Simulation summary

We ran DFT-PBE on rhombohedral RbPt2S3 (R-3m) and found that its crystal density is 6.24 g/cc, its formation energy with respect to competing phases is -55 meV atom⁻¹ and its cohesive energy of the solid is 4.20 eV/atom. When orthorhombic CsSnBr3 is calculated with DFT-PBE, the crystal density is 4.04 g/cc, the formation energy with respect to competing phases is -23 meV atom⁻¹ and the cohesive energy of the solid is 2.85 eV/atom. When monoclinic TiTcO4 (C2/m) is calculated with r2SCAN+U, the crystal density is 5.43 g/cc and the formation energy with respect to competing phases is 10 meV atom⁻¹. When tetragonal CeOs2Ir2B4 (P4_2) is calculated with DFT-PBE, the crystal density is 13.55 g/cc, the formation energy with respect to competing phases is 9 meV atom⁻¹, the cohesive energy of the solid is 7.25 eV/atom and the density of states at the Fermi energy is 0.69 per eV per atom. When orthorhombic RbS (Immm) is calculated with r2SCAN+rVV10, the crystal density is 2.68 g/cc, the formation energy with respect to competing phases is 15 meV atom⁻¹ and the cohesive energy of the solid is 3.04 eV/atom. Experiment gives RbS (phase not stated) a density of 2.79 g/cm³. When tetragonal ThSiO4 (I4_1/a) is calculated with r2SCAN+rVV10, the crystal density is 7.50 g/cc, the formation energy with respect to competing phases is 27 meV atom⁻¹ and the cohesive energy of the solid is 7.42 eV/atom. When ThSiO4 (tetragonal, I41/amd) is measured, the density is 6.7 g/cm³ (298 K). We ran DFT-r2SCAN on hexagonal LuPdAl (P6_3/mmc) and found that its crystal density is 9.03 g/cc, its formation energy with respect to competing phases is 94 meV atom⁻¹, its cohesive energy of the solid is 4.83 eV/atom and its density of states at the Fermi energy is 0.46 per eV per atom. When tetragonal LiBF4 (I4_1/a) is calculated with DFT-r2SCAN, the crystal density is 2.42 g/cc and the cohesive energy of the solid is 5.02 eV/atom. Experiment gives LiBF4 (orthorhombic) a density of 1.967 g/cm³. When monoclinic In4GaP5 (C2) is calculated with DFT-r2SCAN, the crystal density is 4.62 g/cc, the formation energy with respect to competing phases is 12 meV atom⁻¹ and the cohesive energy of the solid is 3.33 eV/atom. When hexagonal Th4Pa3Rh3 (P6_3mc) is calculated with DFT-r2SCAN, the crystal density is 12.41 g/cc, the cohesive energy of the solid is 6.39 eV/atom and the density of states at the Fermi energy is 1.217 per eV per atom. When tetragonal Mg2ZnNiO4 (P4/mmm) is calculated with DFT-PBE, the crystal density is 5.10 g/cc, the formation energy with respect to competing phases is 75 meV atom⁻¹ and the cohesive energy of the solid is 4.50 eV/atom. We ran optB86b-vdW on Mg2InAsI4 (P3m1) and found that its crystal density is 4.77 g/cc. When hexagonal RbNa2Zn3As3 (P-62m) is calculated with DFT-r2SCAN, the crystal density is 4.10 g/cc and the cohesive energy of the solid is 2.27 eV/atom. When tetragonal Tl2HfBr6 (P4/mnc) is calculated with rev-vdW-DF2, the crystal density is 6.18 g/cc and the formation energy with respect to competing phases is -60 meV atom⁻¹. When hexagonal TlCo2SbO6 (P6_3/m) (spin-restricted) is calculated with DFT-r2SCAN, the crystal density is 6.09 g/cc and the cohesive energy of the solid is 4.45 eV/atom. When orthorhombic BaEr2NiO5 (Immm) is calculated with DFT-PBE, the crystal density is 8.29 g/cc and the formation energy with respect to competing phases is 93 meV atom⁻¹.